TiHgB (space group No. 164) by PBE => net magnetic moment 0.00 μB/atom
YAsTe (space group No. 129) by r2SCAN+rVV10 => net magnetic moment 0.00 μB/atom
BeCO3 (space group Pna21) by PBE => net magnetic moment 0.00 μB/atom
Heusler YCu2In (space group Fm-3m) by PBE => net magnetic moment 0.00 μB/atom
NdMnPt3B (space group No. 191) by r2SCAN (remark: 4f moments left out) => net magnetic moment 0.71 μB/atom
LiCdVO4 (space group No. 63) by r2SCAN => net magnetic moment 0.00 μB/atom
BPS4 (space group No. 23) by r2SCANh => net magnetic moment 0.00 μB/atom
MoTe2 (space group P-6m2) by r2SCAN+D4 => net magnetic moment 0.00 μB/atom
AgNiCrF6 (space group No. 216) by r2SCAN+U => net magnetic moment 0.56 μB/atom
Cs2Hg2MnS4 (space group No. 82) by PBE => net magnetic moment 0.00 μB/atom
Cu4FeS5 (space group No. 44) by PBE => net magnetic moment 0.00 μB/atom
Cs2TlF5 (space group P4/mmm) by HSE06 => net magnetic moment 0.00 μB/atom
SiS2 (space group P21/c) by rev-vdW-DF2 => net magnetic moment 0.00 μB/atom
CuCrO(PO4) (space group No. 15) by PBE+U => net magnetic moment 0.25 μB/atom
CaMoN2 (space group No. 194) by r2SCAN => net magnetic moment 0.00 μB/atom
NaLi3F4 (space group No. 166) by r2SCAN => net magnetic moment 0.00 μB/atom